DFT results

Task: estimate the optPBE-vdW result for LiO3Ru in R-3c (remark: doubtful: it includes the strain energy of another functional's geometry).
Answer: formation energy -1.50 eV per atom

Q: What does DFT-PBEsol give for La2Ni4P3 in I-4m2?
A: The formation energy is -1.01 eV per atom.

Q: What does DFT-PBEsol give for Mg3Sn3TaZn3Zr2 in P-1?
A: The formation energy is -0.20 eV per atom.

Q: What does PET-OMat-S (machine-learned potential) give for Ag8Ti in I4/mmm?
A: The formation energy is 0.06 eV per atom.